Calculated properties

At the DFT (LDA) level, Mg2ZnSe2Te in Immm shows a theoretical energy gap of 0.00 eV.
At the HSE06@PBE level, BaCa2PAs in P4mm ((100) in-plane biaxial strain of -1.6%) shows a theoretical energy gap of 2.31 eV.
At the HSE06@PBE level, YAl3O6 in R3 (+2.4% strain along the [0001] axis, no transverse cell relaxation) shows a theoretical energy gap of 6.91 eV.
At the DFT-r2SCAN level, ordered Hg0.375Zn0.625S in Pm (uniaxially strained by +1% along [010]) shows a theoretical energy gap of 1.19 eV.
At the DFT-PBEsol level, SrLuCuS3 in Cmcm shows a theoretical energy gap of 1.21 eV.
At the DFT (LDA) level, ordered PbZr0.5Ti0.5O3 in I4/m ((001) plane strained biaxially by +3%, remaining dimensions unchanged) shows a theoretical energy gap of 1.94 eV.
At the DFT-r2SCAN level, ordered Sc0.5In0.5N in P2/m shows a theoretical energy gap of 1.67 eV.
At the GW (G₀W₀@PBEsol) level, TiGeO4 in Cmmm (+2% biaxial strain in the (100) plane, other dimensions held) shows a theoretical energy gap of 2.60 eV.